Simulation summary

mTASK predicts that trigonal Be₃S₃SeZn in P3m1 has a hole mass (harmonic mean over directions) of 0.578 m_e.
r2SCAN-L gives monoclinic Ba₂O₂Sb₂Te₃ in C2/m (remark: doubtful) a hole mass (harmonic mean over directions) of 0.269 m_e.
r2SCAN+D4 gives RbK2H3 in Immm a hole mass (harmonic mean over directions) of 1.973 m_e.
PBEsol predicts that Y5LiS8 in I-4 has a hole mass (harmonic mean over directions) of 0.592 m_e, a shear modulus (Hill average) of 44.65 GPa, a Young's modulus (Hill average) of 112.8 GPa, an elastic constant C11 of 152.1 GPa, an elastic constant C12 of 37.22 GPa and an elastic constant C13 of 44.55 GPa.
r2SCAN gives monoclinic Se₃SnTeZn₂ in Cm a hole mass (harmonic mean over directions) of 0.250 m_e, a highest zone-centre vibration of the computed cell of 229.5 cm⁻¹ and an energy of mixing from Zn2SnSe4 and Zn2SnTe4 in the P-42m structure of 11.06 meV/atom.
PBEsol+D3 predicts that K2CsSbO4 in I-4 (remark: doubtful) has a hole mass (harmonic mean over directions) of 2.662 m_e.
OFR2 predicts that trigonal cesium scandium sulfide (CsScS₂) in P-3m1 has a hole mass (harmonic mean over directions) of 0.523 m_e.
r2SCAN gives cubic GeMg₄O₈Sn in F-43m (remark: doubtful) a hole mass (harmonic mean over directions) of 0.907 m_e.
LDA gives tetragonal CsH₂I₄K in I422 a hole mass (harmonic mean over directions) of 0.731 m_e, a shear modulus (Hill average) of 4.19 GPa, a Young's modulus (Hill average) of 11.40 GPa, an elastic constant C11 of 21.26 GPa and an elastic constant C12 of 17.38 GPa.
PBEsol gives cubic Ca₃GeO₅ in P-43m a hole mass (harmonic mean over directions) of 2.024 m_e, a shear modulus (Hill average) of 31.05 GPa, a Young's modulus (Hill average) of 84.63 GPa, an elastic constant C11 of 126.3 GPa and an elastic constant C12 of 90.86 GPa.
EV93 predicts that hexagonal C₂HfSi in P6₃mc has a hole mass (harmonic mean over directions) of 0.505 m_e.
PBEsol gives monoclinic CdClO₂Sb in P2₁/m a hole mass (harmonic mean over directions) of 1.117 m_e, a shear modulus (Hill average) of 19.32 GPa, a Young's modulus (Hill average) of 52.02 GPa, a Poisson's ratio (Hill average) of 0.346 and a longitudinal speed of sound in a polycrystal of 3.815 km/s.
TASK gives rhombohedral SeTe₃Zn₄ in R3m a hole mass (harmonic mean over directions) of 0.289 m_e.
AM05 gives rhombohedral sodium scandium copper chloride (NaScCu₂Cl₆) in R-3 (remark: doubtful) a hole mass (harmonic mean over directions) of 2.887 m_e.
HISS gives monoclinic AsGe₂Mg₂P₃ in C2 a hole mass (harmonic mean over directions) of 0.297 m_e, a shear modulus (Hill average) of 37.06 GPa, a Young's modulus (Hill average) of 95.26 GPa, a highest zone-centre vibration of the computed cell of 401.5 cm⁻¹, a Poisson's ratio (Hill average) of 0.285 and a longitudinal speed of sound in a polycrystal of 6.059 km/s.
PBEsol predicts that monoclinic Ga₂STe₂ in Cc has a hole mass (harmonic mean over directions) of 0.347 m_e, a shear modulus (Hill average) of 18.06 GPa, a Young's modulus (Hill average) of 44.10 GPa, a Poisson's ratio (Hill average) of 0.221, a longitudinal speed of sound in a polycrystal of 3.161 km/s and a transverse speed of sound in a polycrystal of 1.892 km/s.
HISS gives triclinic Al₂Cu₂SSeTe₂ in P1 a hole mass (harmonic mean over directions) of 0.405 m_e, a highest zone-centre vibration of the computed cell of 411.2 cm⁻¹ and an energy of mixing from Cu2Al2SeS3 and Cu2Al2Te3Se in the C2 structure of 21.03 meV/atom.
r2SCAN gives tetragonal Cu₂LuO₂ScTe₂ in P4mm a hole mass (harmonic mean over directions) of 0.450 m_e.
N12 predicts that trigonal rubidium mercury gallium fluoride (RbHgGaF₆) in P312 (remark: doubtful) has a hole mass (harmonic mean over directions) of 6.532 m_e.
EV93 predicts that orthorhombic potassium rubidium palladium hydride (KRbPdH₂) in Cmcm has a hole mass (harmonic mean over directions) of 1.596 m_e.
PBEsol gives tetragonal potassium copper hydride (KCuH₂) in I-42d a hole mass (harmonic mean over directions) of 0.605 m_e, a shear modulus (Hill average) of 16.29 GPa, a Young's modulus (Hill average) of 42.30 GPa, an elastic constant C11 of 73.30 GPa and an elastic constant C12 of 9.66 GPa.
HLE17 gives trigonal sodium thallium sulfide (NaTlS) in P3m1 a hole mass (harmonic mean over directions) of 1.012 m_e.
PBEsol predicts that RbBeSb in P-6m2 has a hole mass (harmonic mean over directions) of 0.303 m_e, a shear modulus (Hill average) of 23.12 GPa, a Young's modulus (Hill average) of 56.01 GPa, an elastic constant C11 of 91.20 GPa and an elastic constant C12 of 24.47 GPa.
LDA gives tetragonal lanthanum yttrium vanadium oxide (LaYV₂O₈) in I-4 a hole mass (harmonic mean over directions) of 2.026 m_e.